DFT results

Calculations on trigonal Ag3 Mg4 Rh2 (No. 164) with HSEsol yield a density of states within about 0.4 eV of the Fermi level of 0.234 states/eV per atom.
With DFT-HSE06, we obtain for the (110) surface plane of tetragonal Fe3 Mn1 Ni2 (No. 99) (8.0 Å thick layer) a density of states within about 0.2 eV of the Fermi level of 0.251 states/eV per atom, a spin polarisation near the Fermi level of 15.05 % and a largest spin moment on one atom of 4.102 μB.
With DFT-HSE06, we obtain for Ge2SnCl4F4 (C2/m) a theoretical band gap of 3.23 eV.
With MS0, we obtain for the (10-10) surface of YGa3Al2 (P-3m1) (7.8 Å film) a work function of 4.33 eV.
Calculations on the (110) surface plane of orthorhombic Ge1 In1 La2 (No. 38) (9.4 Å thick layer) with DFT-HSE06 yield a work function of 3.28 eV.
Calculations on neutral antisite Pt on the Ta sublattice (Pt_Ta) in orthorhombic Co4 Pt2 Ta1 Ti1 (No. 25) (32-atom supercell, elemental reference states) with DFT-r2SCAN (remark: doubtful) yield a formation energy of 1.77 eV.
Calculations on monoclinic Ge1 Si5 V3 (No. 5) with RPA@r2SCAN yield an energy of mixing from VSi2 and VGe2 in the P6422 structure of 14.78 meV/atom.
With SevenNet-0 (machine-learned potential), we obtain for a neutral vacancy on the Ga sublattice (V_Ga) (next to 4 Fe and 6 Ga) in monoclinic Fe5 Ga7 Zr1 (No. 5) (26-atom supercell, elemental reference states) a formation energy of 0.69 eV.
Calculations on an I substitutional on Se (I_Se) (site 1 of 7) in trigonal ordered PtS0.25Se1.75 (No. 156) (1/21 substitution) with r2SCAN+rVV10+SOC yield a density of states within about 0.4 eV of the Fermi level of 0.270 states/eV per atom.
With DFT-r2SCAN, we obtain for CrRh2Te4 (C2/m) a net magnetic moment of 0.58 μB per atom.
Calculations on a neutral I vacancy in Ag2CdI4 (I-42m) (35-atom cell, from the pure elements) with DFT (LDA) (remark: doubtful: it includes the strain energy of another functional's geometry) yield a formation energy of 2.91 eV.
With DFT-HSE06, we obtain for a Ge substitutional on In (Ge_In) (site 3 of 3) in triclinic ordered CuIn0.75Al0.25Se2 (No. 1) (1/6 substitution) (remark: doubtful) a substitution energy of 1.93 eV.
Calculations on Te substituting for I (site 4 of 4) in CsFeI4 (P21/c) (1 in 16) with DD-RSH-CAM (remark: not the ground state) yield a theoretical widest gap near the Fermi level of 2.262 eV, a theoretical gap between filled and empty levels of 2.262 eV, a net spin moment of the cell of 19 μB and a largest spin moment on one atom of 4.285 μB.
With DFT-HSE06, we obtain for the (001) surface plane of tetragonal Ni1 Pt1 (No. 141) (7.6 Å thick layer) a theoretical band gap of 0.00 eV. As measured, bulk Pt0.5Ni0.5 (alloy, disordered fcc, Fm-3m) has a band gap of 0 eV (a metal, no gap).
With DFT-PBEsol, we obtain for tetragonal Sc3 Zr1 (No. 123) a volume of 23.1 Å³ per atom.
Calculations on the (10-10) surface plane of rhombohedral Ba1 Gd1 O3 (No. 167) (3.6 Å thick layer) with HSE12s yield a largest spin moment on one atom of 6.913 μB.
With OFR2, we obtain for O substituting for C (site 4 of 5) in Ta5TiC5Si (Cm) (20% O) a density of states within about 0.4 eV of the Fermi level of 0.357 states/eV per atom.
With BEEF-vdW, we obtain for the (11-20) surface of VMoC (P3m1) (4.4 Å film) a work function of 4.15 eV.
With DFT-PBEsol, we obtain for a Zr substitutional on Nb (Zr_Nb) in B-Nb2O5 (1/8 substitution) (remark: doubtful: the moment doesn't fit the electron count, so bands are partly filled on this k-mesh) a theoretical widest gap near the Fermi level of 2.605 eV and a theoretical gap between filled and empty levels of 0.000 eV. Experimentally, undoped Nb2O5 (phase not stated) has a band gap of 3.4 eV (approximate).
Calculations on a neutral vacancy on the Hf sublattice (v_Hf) in tetragonal C4 Hf1 Nb2 V1 (No. 139) (32-atom supercell, elemental reference states) with DFT-PBEsol yield a formation energy of 6.30 eV.
Calculations on Ba2FeCu3Ga10 (Cm) with DFT-r2SCAN yield a density of states within about 0.4 eV of the Fermi level of 0.357 states/eV per atom.
With BEEF-vdW, we obtain for the (110) surface plane of tetragonal Cu1 Hf1 Pd1 (No. 107) (7.1 Å thick layer) a density of states within about 0.2 eV of the Fermi level of 0.686 states/eV per atom.
With MS0, we obtain for a neutral vacancy on the Mg sublattice (V_Mg) in tetragonal Mg1 Pt3 (No. 139) (32-atom simulation cell) a density of states within about 0.4 eV of the Fermi level of 0.695 states/eV per atom.
Calculations on CuHg2GaS4 (I-4) with SevenNet-0 (machine-learned potential) yield a bulk modulus of 58 GPa.